First-principles data

Q: What does r2SCAN+rVV10 give for the reaction GeH3SiH3(g) + H* → SiH3* + GeH4(g) (exchange with a surface group; the two bonds swap partners) at a surface Ge atom next to Ge on (2×1) phase of H-capped Si(001) (2.36 nm² cell) (remark: not checked against measurements)?
A: The adsorption energy E_ads of the reactant (negative = exothermic) is -0.35 eV, the energy of reaction ΔE_r (reactants and products both separated) is -0.27 eV, the E(adsorbed products before desorption) − E(separated reactants) is -0.44 eV and the volatile by-product desorption energy is 0.17 eV.

Task: estimate the HSE06-D3(BJ)//r2SCAN+rVV10 result for the reaction O-MoCl4* + GeH4 → O-MoHCl3* + GeH3Cl (ligand swap with a co-reactant; following O-H* + MoCl5 → O-MoCl4* + HCl; the grafted Mo is bonded to one O of the surface) on α-cristobalite SiO2(101) with 4.9 single silanols per nm² (1.63 nm² cell) (remark: not checked against measurements).
Answer: E_ads before reaction (negative = bound) -0.19 eV, E_rxn (separated products vs. separated reactants) 0.24 eV, energy of reaction from isolated reactants to adsorbed products, before any product desorbs -0.37 eV and energy of desorption of the gaseous product 0.61 eV

Task: estimate the HSE06-D3(BJ)//r2SCAN+rVV10 result for the etch step (*Si)3Si(CH3) + HF(g) → (*Si)2SiF(CH3) + *SiH (HF breaking the Si-Si back bond) on Si(111), with one CH3 on each top Si atom (1.15 nm² cell) (remark: not checked against measurements).
Answer: adsorption energy E_ads before reaction (negative = exothermic) -0.13 eV and energy change on forming the product from the separated reactants 0.33 eV

Task: estimate the ωB97M-V//r2SCAN+rVV10 result for the ligand transfer F* + HCl → Cl* + HF, which hands Cl to a top Si atom (originally bonded to 3 N and 1 F) on β-Si3N4(0001) with 6.0 F and 6.0 NH per nm² (1.50 nm² cell) (remark: not checked against measurements).
Answer: E_ads before reaction (negative = bound) -0.25 eV, reaction energy at infinite separation of both reactants and products 0.60 eV, energy of reaction from the isolated reactants to the adsorbed products, without desorption 0.38 eV and ΔE_des of the gaseous product 0.22 eV